First-principles data

palladium in place of an nickel atom in amorphous Ni₅₅W₄₅, averaged over sites by RPBE on r2SCAN geometries (remark: the same calculation in r2SCAN missed its lab check; a learned potential made the glass; some hops end in hardly any well; only 2 sites gave a value; sites were chosen for an easy hop of the host's atom) → vacancy-mechanism activation energy referenced to Ni self-diffusion, ΔE_m − E_b with E_b positive for attraction -0.09 eV